{"compound": "cubic rubidium cadmium fluoride", "method": "r2SCAN shifted to the HSE06 gap", "onset of direct absorption at 10 per μm [eV]": 7.38, "direct absorption at 589 nm [per μm]": 0.00, "efficiency of an ideal solar cell 0.5 μm thick by direct absorption [%]": 0.0}
{"compound": "Ba2CeSnO6", "space_group": "Fm-3m, No. 225", "method": "r2SCAN shifted to the HSE06 gap", "onset of direct absorption at 10 per μm [eV]": 4.62, "direct absorption at 589 nm [per μm]": 0.00, "efficiency of an ideal solar cell 0.5 μm thick by direct absorption [%]": 0.0}
{"compound": "C21H13BF2N2S", "space_group": "P-1, No. 2", "method": "r2SCAN+rVV10 shifted to the HSE06 gap", "onset of direct absorption at 10 per μm [eV]": 2.07, "efficiency of an ideal solar cell 0.5 μm thick by direct absorption [%]": 20.4}
{"compound": "PrAlO3", "space_group": "Pm-3m", "method": "r2SCAN shifted to the HSE06 gap", "onset of direct absorption at 10 per μm [eV]": 6.19, "direct absorption at 589 nm [per μm]": 0.00, "efficiency of an ideal solar cell 0.5 μm thick by direct absorption [%]": 0.0}
{"compound": "Cs2RbMoBr6", "space_group": "Fm-3m, No. 225", "method": "r2SCAN+U+rVV10 shifted to the HSE06 gap", "onset of direct absorption at 10 per μm [eV]": 4.50, "direct absorption at 589 nm [per μm]": 0.00, "efficiency of an ideal solar cell 0.5 μm thick by direct absorption [%]": 0.1}
{"compound": "Yb2Ge2O7", "space_group": "Fd-3m", "method": "r2SCAN shifted to the HSE06 gap", "onset of direct absorption at 10 per μm [eV]": 4.89, "direct absorption at 589 nm [per μm]": 0.00, "efficiency of an ideal solar cell 0.5 μm thick by direct absorption [%]": 0.0}